Calculated properties

transition-state theory on rev-vdW-DF2//r2SCAN+rVV10 gives the reaction Hf(NMe2)4 → Hf(NMe2)3* + NMe2* (Hf(NMe2)4 = tetrakis(dimethylamido)hafnium) at a full inhibitor layer of aniline (bound by aniline → C6H6N* + ½ H2; 3.0 per nm²) on clean rhodium (111) surface (supercell area 0.99 nm², p_gas = 10 Pa) (remark: not checked against measurements; an unconfirmed saddle; its electronic state is in doubt; r2SCAN+rVV10's magnetism here may be an artefact; the inhibitors move aside, over an unknown barrier; the product can fall back, so it assumes a further step that takes 1 s; with estimated vibrations) a lg(r_net / s⁻¹) per site, competing pathways excluded, T = 150 °C of -17.1, a lg(r_net / s⁻¹) per site, competing pathways excluded, T = 250 °C of -17.7 and a lg(r_net / s⁻¹) per site, competing pathways excluded, T = 350 °C of -18.1.

r2SCAN+rVV10 gives dicobalt hexacarbonyl tert-butylacetylene adsorbed on a full inhibitor layer of (dimethylamino)trimethylsilane (bound by SiMe3(NMe2) → SiC5H14N* + ½ H2; 1.9 per nm²), less one molecule per cell, on clean ruthenium (0001) surface (surface cell area 1.57 nm²) a d(C_ads–Ru_surf), shortest of 2.07 Å, a precursor Co height relative to the top of the undisturbed layer (highest heavy atom) of -2.4 Å and a Bader charge of the adsorbate of -2.90 e.

r2SCAN+rVV10 gives an inhibitor layer of bis(dimethylamino)dimethylsilane (bound by SiMe2(NMe2)2 → SiC4H12N* + C2H6N*) on bare cubic-phase TaN(100) with a distortion (A = 1.54 nm², θ = 0.6 molecules nm⁻²) (remark: its electronic state is in doubt) a work function Φ of 2.60 eV.

optB88-vdW//r2SCAN+rVV10 predicts that the reaction MoO2(acac)2 → MoO2(acac)* + acac* (MoO2(acac)2 = bis(acetylacetonato)dioxomolybdenum) on hydroxylated m-ZrO2(-111) with 4.5 bridging OH/nm² (surface cell area 1.33 nm²) (remark: r2SCAN+rVV10 missed its lab check on barriers; a lower path may exist; includes a rearrangement of the surface; the saddle may be that of another motion) has an activation energy from the adsorbed state of 0.82 eV.